Calculated properties

| Formula | Symmetry | Case | Method | Strain energy [meV per atom] | Mean in-plane stress (negative in compression) [GPa] |
|---|---|---|---|---|---|
| In2Si2O7 | #12 | -1.5% biaxial strain in the (100) plane | LDA | 4.026 | -3.511 |